Calculated properties

r2SCAN meta-GGA gives triclinic AgInO$_5$As in P$\bar{1}$ a formation energy of -1.19 eV per atom.
r2SCAN+U predicts that rhombohedral TiCa$_4$O$_5$ in R$\bar{3}$ has a formation energy of -3.11 eV per atom.
r2SCAN meta-GGA predicts that orthorhombic Al$_6$Fe$_5$ in Immm has a formation energy of -0.20 eV per atom.
r2SCAN meta-GGA gives orthorhombic Zr$_2$AlNi$_2$N$_5$ in Amm2 a formation energy of -0.96 eV per atom.
r2SCAN meta-GGA predicts that tetragonal AlIn$_5$Nb in P4/mmm has a formation energy of 0.23 eV per atom.
r2SCAN+rVV10 gives GeSb2Se7 in P-1 a formation energy of -0.18 eV per atom.
r2SCAN+rVV10 predicts that Pt2ZrSe4 in P63/mmc has a formation energy of -0.73 eV per atom.
r2SCAN meta-GGA predicts that cubic PdB in Fm$\bar{3}$m has a formation energy of 0.43 eV per atom.
r2SCAN meta-GGA predicts that rhombohedral Tc$_3$CrBi$_2$BaKO$_{12}$ in R3 has a formation energy of -1.84 eV per atom.
r2SCAN meta-GGA predicts that Mg3Fe12Ni8B6 in Fm-3m has a formation energy of -0.16 eV per atom.
r2SCAN+rVV10 predicts that monoclinic SbBr in P2$_1$/m has a formation energy of -0.40 eV per atom.
r2SCAN+rVV10 gives W3RhP2 in I-4m2 a formation energy of -0.32 eV per atom.
r2SCAN+rVV10 predicts that rhombohedral Ta$_3$TiMnLi$_4$S$_9$ in R3m has a formation energy of -1.44 eV per atom.
HSE06 hybrid DFT predicts that ZnFe2S4 in Pc has a formation energy of -0.67 eV per atom.
r2SCAN meta-GGA gives Li2LaV2O6 in P4/mmm a formation energy of -2.80 eV per atom.
r2SCAN+rVV10 gives Co2NbTe6 in P63/mmc a formation energy of -0.29 eV per atom.
DFT (PBEsol) predicts that orthorhombic CuV in Pbcm has a formation energy of 0.02 eV per atom.
HSE06 hybrid DFT predicts that LaTa2NbN6 in Pnma has a formation energy of -1.21 eV per atom.
r2SCAN+rVV10 predicts that trigonal CuC in P$\bar{3}$m1 has a formation energy of 0.07 eV per atom.
r2SCAN meta-GGA predicts that orthorhombic PdTi$_2$BaAs$_4$ in Cmcm has a formation energy of -0.93 eV per atom.
r2SCAN+U+rVV10 predicts that monoclinic MoCrF$_7$ in C2/c has a formation energy of -2.79 eV per atom.
r2SCAN+rVV10 predicts that La5Th8PuAm in P3m1 has a formation energy of 0.02 eV per atom.
r2SCAN+rVV10 predicts that monoclinic BiAuO$_5$S in P2$_1$/c has a formation energy of -1.14 eV per atom.
r2SCAN meta-GGA predicts that Fe5N in P2/m has a formation energy of -0.06 eV per atom.